First-principles data

At the HISS level, W<sub>3</sub>Si<sub>2</sub>Ge<sub>4</sub> (C2, #5) shows a highest Γ-point phonon frequency of the simulation cell of 382.9 cm⁻¹ and an alloy formation enthalpy from the P6222 parent compounds WSi<sub>2</sub> and WGe<sub>2</sub> of 25.52 meV per atom.
According to r²SCAN+D3(BJ)-ATM, Ba<sub>3</sub>SiSe<sub>2</sub>S<sub>2</sub>O (Cm, #8) has a highest Γ-point phonon frequency of the simulation cell of 884.2 cm⁻¹ and an alloy formation enthalpy from the R3m parent compounds Ba<sub>3</sub>SiS<sub>4</sub>O and Ba<sub>3</sub>SiSe<sub>4</sub>O of -4.777 meV per atom.
At the HSE06 level, triclinic Ag2 Be1 Se3 Sn1 Te1 (P1, triclinic) shows a highest Γ-point phonon frequency of the simulation cell of 465.3 cm⁻¹ and an alloy formation enthalpy from the I-4 parent compounds BeAg<sub>2</sub>SnSe<sub>4</sub> and BeAg<sub>2</sub>SnTe<sub>4</sub> of 8.005 meV per atom.
According to r2SCAN, Mo3WO8 (Pm-3m) (remark: doubtful: the cells may be in different spin or electronic states, so their differences needn't come from the stated change) has a highest Γ-point phonon frequency of the simulation cell of 693.9 cm⁻¹.
According to PET-OMat-S (machine-learned potential), Ti<sub>6</sub>Mo<sub>2</sub>Cu<sub>3</sub>Ni (I4mm, #107) has a highest Γ-point phonon frequency of the simulation cell of 275.3 cm⁻¹.
At the HSE06 level, Cd5ZnSeS3Te2 (Cm) shows a highest Γ-point phonon frequency of the simulation cell of 288.4 cm⁻¹ and an alloy formation enthalpy from the Cm parent compounds Cd<sub>5</sub>ZnSe<sub>4</sub>Te<sub>2</sub> and Cd<sub>5</sub>ZnS<sub>4</sub>Te<sub>2</sub> of -0.647 meV per atom.
According to PET-OMat-S (machine-learned potential), Ag<sub>2</sub>Sc<sub>4</sub>BiAsSe<sub>4</sub> (C222, #21) has a highest Γ-point phonon frequency of the simulation cell of 261.1 cm⁻¹ and an alloy formation enthalpy from the I-4m2 parent compounds AgSc<sub>2</sub>AsSe<sub>2</sub> and AgSc<sub>2</sub>BiSe<sub>2</sub> of 1.476 meV per atom.
According to PBEsol, BaSiCl<sub>5</sub>F (I4mm, #107) has a highest Γ-point phonon frequency of the simulation cell of 632.9 cm⁻¹.
According to PET-MAD-S 1.6+D3(BJ) (machine-learned potential), BiSbP<sub>2</sub>S<sub>2</sub> (P1, #1) has a highest Γ-point phonon frequency of the simulation cell of 458.7 cm⁻¹ and an alloy formation enthalpy from the P1 parent compounds SbPS and BiPS of -2.865 meV per atom.
According to PBEsol, K2PtCl6-type rubidium hexachlorotitanate has a highest Γ-point phonon frequency of the simulation cell of 328.9 cm⁻¹.
According to BEEF-vdW, β-copper mercury iodide (I-42m, #121) has a highest Γ-point phonon frequency of the simulation cell of 114.6 cm⁻¹.
According to rVV10, HfZr<sub>2</sub>Se<sub>6</sub> (P-31m, #162) has a highest Γ-point phonon frequency of the simulation cell of 226.3 cm⁻¹.
At the SevenNet-l3i5 (machine-learned potential) level, SrCuCrAs2 (F222) shows a highest Γ-point phonon frequency of the simulation cell of 241.3 cm⁻¹.
According to r2SCAN, iron(III) tantalate (I-4m2, #119) (-1.2% isotropic strain within the (001) plane) has a highest Γ-point phonon frequency of the simulation cell of 968.4 cm⁻¹, a total energy per atom referenced to zero strain of 3.549 meV per atom and a mean in-plane stress (negative in compression) of -3.852 GPa.
At the PET-OMat-S (machine-learned potential) level, Sc3Co2Ni (P4/mmm) shows a highest Γ-point phonon frequency of the simulation cell of 286.8 cm⁻¹.
According to HSE06, BaZrO3 (R-3c) (remark: doubtful) has a highest Γ-point phonon frequency of the simulation cell of 811.9 cm⁻¹.